First-principles data

| compound | symmetry | system | functional | ΔEf [eV] |
|---|---|---|---|---|
| In3AlNP3 | Cm | neutral Al-on-In antisite (site 2 of 6), 48-atom cell, from the pure elements | GGA-PBEsol | -0.98 |